First-principles data

adsorbate-free Al(111), C atom (in C2H6Ga; bonded to 3 H and Ga; one of 2 alike) of the adsorbed product of the step GaMe3 → GaMe2* + Me*, coverage 0.91 × 10¹⁴ cm⁻² by r2SCAN+rVV10 (remark: the product may have lower forms) -> length of the C–H bond 1.09 Å, length of the C–Ga bond 1.99 Å, height relative to the topmost heavy atom of the surface before adsorption 3.3 Å
SiO2(101) (α-cristobalite, single SiOH: 4.9 nm⁻²), C atom (in C4H12NO3Si; bonded to 2 H, N and C) of the adsorbed product of the step O-SiH2(NEt2)* + O3 → O-SiH2(NEtCHMe-OOOH)* (earlier: SiH2(NEt2)2 binds at O-H and loses NEt2 as HNEt2), coverage 0.61 × 10¹⁴ cm⁻² by r2SCAN+rVV10 (remark: the product may have lower forms) -> length of the C–H bond 1.09 Å, length of the C–N bond 1.47 Å, C-C bond distance 1.52 Å, height relative to the topmost heavy atom of the surface before adsorption 2.6 Å
fluorinated monoclinic HfO2(-111), with 18.3 F per nm², C atom (in CH4, which has no bond to the surface; bonded to 4 H) of reacted AlHMe2 (split into CH3Al (on F) and CH4 (with no bond to the surface)), coverage 0.76 per nm² by r2SCAN+rVV10 (remark: the surface is metastable, as it has a lower form; other products may be lower) -> length of the C–H bond 1.09 Å, height relative to the topmost heavy atom of the surface before adsorption 1.7 Å
clean c-TaN(100) with a distorted structure, C atom (bonded to H and 2 C, and to Ta of the surface; C-C 1.47 to 1.57 Å, C-surface Ta 2.28 Å) of intact adsorbed MgCp2, coverage 0.65 × 10¹⁴ cm⁻² by r2SCAN+rVV10 (remark: the thin slab distorts; the surface is metastable, as it has a lower form; partly dissociated, with a bond stretched by over 18%) -> length of the C–H bond 1.10 Å, height relative to the topmost heavy atom of the surface before adsorption 1.5 Å
fluorinated ZnO(10-10) (wurtzite) with F at 11.9 per nm², C atom (in C2H6Ga; bonded to 3 H and Ga; one of 2 alike) of reacted GaMe3 (split into C2H6Ga (on F and O) and CH3 (on Zn)), coverage 0.75 × 10¹⁴ cm⁻² by r2SCAN+rVV10 (remark: the surface is metastable, as it has a lower form; other products may be lower) -> length of the C–H bond 1.09 Å, length of the C–Ga bond 1.94 Å, height relative to the topmost heavy atom of the surface before adsorption 1.2 Å
pristine TiN(100), C atom (in C6H14N; bonded to 3 H and C; one of 4 alike) of the adsorbed product of the step SiH3(NiPr2) → SiH3* + NiPr2*, coverage 0.86 × 10¹⁴ cm⁻² by r2SCAN+rVV10 (remark: the product may have lower forms) -> length of the C–H bond 1.09 Å, C-C bond distance 1.53 Å, height relative to the topmost heavy atom of the surface before adsorption 3.3 Å
bare Si0.5Ge0.5(100), with buckled dimers (p(2×2)), C atom (bonded to 3 H and C) of intact adsorbed EtSH, coverage 0.82 per nm² by r2SCAN+rVV10 (remark: one random arrangement of the alloy) -> length of the C–H bond 1.09 Å, C-C bond distance 1.51 Å, height relative to the topmost heavy atom of the surface before adsorption 2.7 Å
(2×1)-reconstructed Si(100) surface with each dimer atom capped by one H, C atom (in C5H7CuO2; bonded to H and 2 C) of the adsorbed product of the step Si-H* + Cu(acac)2 → Si-Cu(acac)* + Hacac, coverage 0.85 × 10¹⁴ cm⁻² by r2SCAN+rVV10 (remark: the product may have lower forms) -> length of the C–H bond 1.08 Å, C-C bond distance 1.40 Å, height relative to the topmost heavy atom of the surface before adsorption 3.7 Å
NH2/H-terminated GaN(10-10) (one NH2 on each top-layer Ga, one H on each top-layer N), C atom (in C2H3O2, which has no bond to the surface; bonded to 3 H and C) of reacted acetic acid (split into C2H3O2 (with no bond to the surface) and H (on N)), coverage 1.01 × 10¹⁴ cm⁻² by r2SCAN+rVV10 (remark: other products may be lower) -> length of the C–H bond 1.09 Å, C-C bond distance 1.52 Å, height relative to the topmost heavy atom of the surface before adsorption 2.7 Å
Ru(0001)-(2×2) with 0.25 ML of O in hcp sites, C atom (in C13H17HfO; bonded to 3 H and C; 3.1 Å above the adsorbate-free surface's top heavy atom) of reacted Hf(MeCp)2Me(OMe) (split into C13H17HfO (on O) and CH3 (on Ru)), coverage 0.57 × 10¹⁴ cm⁻² by r2SCAN+rVV10 (remark: other products may be lower) -> length of the C–H bond 1.09 Å, C-C bond distance 1.49 Å
adsorbate-free Co(0001), C atom (in C5H5Co; bonded to H, 2 C and Co; one of 5 alike) of the adsorbed product of the step Co(C5H5)(CO)* → Co(C5H5)* + CO* (earlier: CoCp(CO)2 dissociates at its bond to CO), coverage 1.19 × 10¹⁴ cm⁻² by r2SCAN+rVV10 (remark: the product may have lower forms) -> length of the C–H bond 1.08 Å, smallest bond length d(C–C) 1.42 Å, longest C–C bond 1.43 Å, length of the C–Co bond 2.16 Å, height relative to the topmost heavy atom of the surface before adsorption 3.5 Å
clean (101)-oriented anatase-type TiO2 surface, C atom (in C3H7O; bonded to 3 H and C; one of 2 alike) of the adsorbed product of the step Ti(OiPr)4 → Ti(OiPr)3* + OiPr*, coverage 0.86 × 10¹⁴ cm⁻² by r2SCAN+rVV10 (remark: the product may have lower forms) -> length of the C–H bond 1.09 Å, C-C bond distance 1.52 Å, height relative to the topmost heavy atom of the surface before adsorption 2.4 Å
hexagonal La2O3(0001) hydroxylated to 10.0 OH groups/nm², C atom (in C2H3O2; bonded to 3 H and C) of the adsorbed product of the step OH* + AcOH → OAc* + H2O, coverage 0.83 × 10¹⁴ cm⁻² by r2SCAN+rVV10 (remark: one of several forms of this termination; the surface is metastable, as it has a lower form; the product may have lower forms) -> length of the C–H bond 1.09 Å, C-C bond distance 1.51 Å, height relative to the topmost heavy atom of the surface before adsorption 2.4 Å
pristine InP(110), C atom (in CH3O; bonded to 3 H and O) of the adsorbed product of the step MeOH → OMe* + H* (MeOH dissociates at a bond to H), coverage 0.68 × 10¹⁴ cm⁻² by r2SCAN+rVV10 (remark: the product may have lower forms) -> length of the C–H bond 1.10 Å, length of the C–O bond 1.41 Å, height relative to the topmost heavy atom of the surface before adsorption 2.4 Å
pristine MgO(100), C atom (in CH3; bonded to 3 H, and to Mg of the surface) of the adsorbed product of the step AlMe3 → AlMe2* + Me*, coverage 0.71 × 10¹⁴ cm⁻² by r2SCAN+rVV10 (remark: the product may have lower forms) -> length of the C–H bond 1.10 Å, adsorbate–substrate bond distance d(C–Mg) 2.16 Å, height relative to the topmost heavy atom of the surface before adsorption 2.7 Å
pristine RuAl(110), C atom (bonded to H and 2 C, and to Al of the surface) of intact adsorbed phenol, coverage 1.00 × 10¹⁴ cm⁻² by r2SCAN+rVV10 -> length of the C–H bond 1.10 Å, smallest bond length d(C–C) 1.39 Å, longest C–C bond 1.47 Å, adsorbate–substrate bond distance d(C–Al) 2.33 Å, height relative to the topmost heavy atom of the surface before adsorption 2.1 Å
bare bixbyite Y2O3(111), C atom (in C2H5S; bonded to 3 H and C) of reacted EtSH (split into C2H5S (on Y) and H (on O)), coverage 0.52 per nm² by r2SCAN+rVV10 (remark: other products may be lower) -> length of the C–H bond 1.09 Å, C-C bond distance 1.52 Å, height relative to the topmost heavy atom of the surface before adsorption 2.9 Å
p(2×2)-O/Pt(111) (0.25 ML, fcc hollow), C atom (in C8H10O2Ru; bonded to 2 H, C and Ru; one of 2 alike) of the adsorbed product of the step Ru(dmbd)(CO)3 → Ru(dmbd)(CO)2* + CO* (dmbd = 2,3-dimethylbutadiene), coverage 0.94 × 10¹⁴ cm⁻² by r2SCAN+rVV10 (remark: the program warned about the relaxation's electronic state; the product may have lower forms) -> length of the C–H bond 1.08 Å, C-C bond distance 1.43 Å, length of the C–Ru bond 2.18 Å, height relative to the topmost heavy atom of the surface before adsorption 3.2 Å
hydroxylated monoclinic ZrO2 (-111) facet with 4.5 μ-OH groups per nm², C atom (bonded to 3 H and Si; one of 3 alike) of intact adsorbed SiMe3(OEt), coverage 0.75 × 10¹⁴ cm⁻² by r2SCAN+rVV10 (remark: a bond of the surface opens) -> length of the C–H bond 1.09 Å, length of the C–Si bond 1.86 Å, height relative to the topmost heavy atom of the surface before adsorption 2.1 Å
bare W(110), C atom (bonded to H and 2 C, and to 3 W of the surface) of intact adsorbed (benzene)(1,3-cyclohexadiene)ruthenium, coverage 0.88 per nm² by r2SCAN+rVV10 (remark: partly dissociated, with a bond stretched by over 18%) -> length of the C–H bond 1.11 Å, smallest bond length d(C–C) 1.49 Å, longest C–C bond 1.52 Å, distance from C to the nearest surface W atom 2.32 Å, length of the longest bond from carbon to surface tungsten 2.70 Å, height relative to the topmost heavy atom of the surface before adsorption 1.9 Å
bare NiSi (010) substrate (Pnma axes, b < a, c), C atom (bonded to H and 2 C, and to Ni of the surface; one of 2 alike) of adsorbed MgCp2 (with a ligand detached from its metal), coverage 0.89 × 10¹⁴ cm⁻² by r2SCAN+rVV10 (remark: the thin slab distorts; the surface is metastable, as it has a lower form; partly dissociated, with a bond stretched by over 18%; at best metastable, as a reacted form is lower) -> length of the C–H bond 1.08 Å, smallest bond length d(C–C) 1.39 Å, longest C–C bond 1.44 Å, adsorbate–substrate bond distance d(C–Ni) 2.34 Å, height relative to the topmost heavy atom of the surface before adsorption 2.6 Å
hydroxylated α-Al2O3(0001), with 15.3 bridging OH per nm², C atom (in C4H10AlO4; bonded to 3 H and O) of the adsorbed product of the step O-AlMe(OiPr)* + O3 → O-Al(OiPr)(OOOMe)* (earlier: AlMe2(OiPr) monomer binds at O-H and loses Me as CH4), coverage 0.73 per nm² by r2SCAN+rVV10 (remark: the product may have lower forms) -> length of the C–H bond 1.09 Å, length of the C–O bond 1.42 Å, height relative to the topmost heavy atom of the surface before adsorption 3.9 Å